Ta₂Si₆CGe₇ (space group P3m1) by PBE → calculated band gap 0.00 eV